- P1 Sb1 Sn1 Zn1 [No. 24], T/K = 300: r2SCAN+rVV10 median mean free path of heat-carrying phonons 190 nm, thermal-conductivity-weighted median phonon group velocity 2.0 km s⁻¹, median relaxation time of heat-carrying phonons 81 ps
- Cu2(OH)3Cl [Pnma], at 300 K: DFT (r2SCAN) median mean free path of heat-carrying phonons 29 nm, thermal-conductivity-weighted median phonon group velocity 2.7 km s⁻¹, median relaxation time of heat-carrying phonons 8.2 ps